Calculated properties

1. dication [Ru(NH3)4(OH)(H2O)]²⁺ in water, octahedral structure, 2S + 1 = 2: B3LYP-D4/C-PCM with no outer waters shortest bond length from Ru to ammonia 2.084 Å, longest bond length from Ru to ammonia 2.145 Å, bond length from Ru to hydroxide 1.952 Å, bond length from Ru to water 2.165 Å